First-principles data

PBE run on SnSb (space group I4̄m2, #119), (100) surface plane, 8.9 Å film finished: surface energy = 0.29 J/m2
PBE run on NbSiC₂ (space group P3m1, #156), (112̄0) surface plane, 4.8 Å film finished: surface energy = 1.78 J/m2
PBEsol run on HfTiO₄ (space group C2, #5), (100) surface plane, 9.7 Å film finished: surface energy = 1.04 J/m2
PBE run on fcc Co, (111) surface plane, 16.0 Å film (remark: doubtful: it includes the strain energy of another functional's geometry) finished: surface energy = 2.08 J/m2 [expt.: Co (Fm-3m): mean surface energy 2.282 J/m² (high temperature, near melting point)]
r2SCAN run on ScTlS₂ (space group P6₃/mmc, #194), (112̄0) surface plane, 3.7 Å film finished: surface energy = 0.43 J/m2
PET-OMat-S (machine-learned potential) run on NbFe₆Ge₆ (space group P6/mmm, #191), (101̄1) surface plane, 3.8 Å film finished: surface energy = 1.23 J/m2
PBEsol run on orthorhombic LaTiO3 (space group Pnma), (001) surface, 5.5 Å film finished: surface energy = 1.24 J/m2
PBEsol+D3(BJ) run on AgInSe₂ (space group P4/nmm, #129), (100) surface plane, 7.9 Å film (remark: doubtful: it includes the strain energy of another functional's geometry) finished: surface energy = 1.00 J/m2
PBEsol run on Li₂NbBiO₆ (space group R3̄, #148), (112̄0) surface plane, 7.9 Å film (remark: doubtful: it includes the strain energy of another functional's geometry) finished: surface energy = 1.07 J/m2
PBEsol run on ReSTe (space group F4̄3m, #216), (001) surface plane, 5.0 Å film finished: surface energy = 0.67 J/m2
PET-OMAD-S (machine-learned potential) run on Al₆As₃SbP₂ (space group Cm, #8), (010) surface plane, 6.0 Å film finished: surface energy = 0.91 J/m2
PW91 run on hcp Tc (space group P63/mmc), (0001) surface, 17.6 Å film (remark: doubtful: it includes the strain energy of another functional's geometry) finished: surface energy = 2.19 J/m2
SevenNet-l3i5+D3(BJ) (machine-learned potential) run on GeSiN2O (space group Cm), (010) surface, 9.0 Å film finished: surface energy = 2.16 J/m2
PET-OMat-S (machine-learned potential) run on CuNi (space group P4/mmm), (110) surface, 5.3 Å film finished: surface energy = 2.04 J/m2
PET-OMat-S (machine-learned potential) run on WSiC2 (space group P63mc), (11-20) surface, 4.6 Å film finished: surface energy = 1.97 J/m2
PBE run on VReSi4 (space group C2/m), (100) surface, 3.9 Å film finished: surface energy = 2.22 J/m2
RPBE run on hexagonal Na₃Sb (space group P6₃/mmc, #194), (101̄1) surface plane, 8.3 Å film (remark: doubtful: it includes the strain energy of another functional's geometry) finished: surface energy = 0.30 J/m2
MACE-MPA-0 (machine-learned potential) run on orthorhombic NiGe (space group Pnma, #62), (100) surface plane, 10.8 Å film finished: surface energy = 1.56 J/m2
PBEsol run on Fe₂Ni₃ (space group C2/m, #12), (100) surface plane, 10.7 Å film finished: surface energy = 2.73 J/m2
PBE run on WGeSi (space group I4mm, #107), (100) surface plane, 4.9 Å film finished: surface energy = 2.05 J/m2
PET-OMAD-S (machine-learned potential) run on rocksalt ScN, (110) surface plane, 4.7 Å film finished: surface energy = 3.21 J/m2
PBEsol run on TiPdAlAs (space group Pmn21), (100) surface, 5.4 Å film (remark: doubtful: it includes the strain energy of another functional's geometry) finished: surface energy = 1.39 J/m2
r2SCAN run on hcp Ru (space group P6₃/mmc, #194), (0001) surface plane, 12.9 Å film finished: surface energy = 2.78 J/m2
PBEsol run on WMo (space group Cmmm, #65), (010) surface plane, 6.7 Å film finished: surface energy = 3.43 J/m2
LDA run on Al₅GaN₆ (space group P31m, #157), (101̄0) surface plane, 14.1 Å film (remark: doubtful: it includes the strain energy of another functional's geometry) finished: surface energy = 2.55 J/m2
PBEsol run on PtSeTe (space group P3m1), (11-20) surface, 9.8 Å film (remark: doubtful: it includes the strain energy of another functional's geometry) finished: surface energy = 0.91 J/m2
PET-OMAD-S (machine-learned potential) run on InAlNSb (space group P3m1), (11-20) surface, 3.9 Å film finished: surface energy = 0.23 J/m2
PBEsol run on VCoSi (space group F-43m), (110) surface, 5.7 Å film (remark: doubtful: it includes the strain energy of another functional's geometry) finished: surface energy = 2.95 J/m2
PBE run on orthorhombic tridymite (SiO₂) (space group C222₁, #20), (110) surface plane, 13.1 Å film (remark: doubtful: it includes the strain energy of another functional's geometry) finished: surface energy = 1.64 J/m2 [expt.: SiO2 (phase not stated): mean surface energy 0.307 J/m² (silica)]
PBEsol+D3(BJ) run on alpha-CuInSe₂, (110) surface plane, 4.2 Å film (remark: doubtful: it includes the strain energy of another functional's geometry) finished: surface energy = 0.58 J/m2
PET-MAD-S 1.6 (machine-learned potential) run on anti-rutile Ti₂N, (100) surface plane, 7.4 Å film finished: surface energy = 2.91 J/m2
PBE run on Al₂CTe (space group R3m, #160), (112̄0) surface plane, 3.6 Å film (remark: doubtful: it includes the strain energy of another functional's geometry) finished: surface energy = 0.41 J/m2